Computed values

Within r2SCAN+rVV10, a surface Ir atom (bonded to 9 Ir, and to C of the adsorbate; 0.2 Å above the adsorbate-free surface's top heavy atom) beside intact adsorbed CoCp(CO)2 on bare Ir(111) (coverage 0.98 per nm²) (remark: partly dissociated, with a bond stretched by over 18%; at best metastable, as a reacted form is lower) is found to have a shortest bond length Ir-Ir of 2.69 Å, a longest bond length Ir-Ir of 2.89 Å and a bond length Ir-C (to the adsorbate) of 1.91 Å.